First-principles data

GaIn3Se3S (Pm, No. 6) / r²SCAN+D4 / effective mass of electrons: 0.14 m₀
PbCa3Ge2O8 (C2, No. 5) / PBEsol (remark: doubtful) / effective mass of electrons: 1.64 m₀
Sn3S4Se2 (C2/m) / rev-vdW-DF2 (remark: doubtful) / effective mass of electrons: 0.35 m₀
Al2HgTe2Se2 (P1, No. 1) / vdW-DF3-opt1 / effective mass of electrons: 0.15 m₀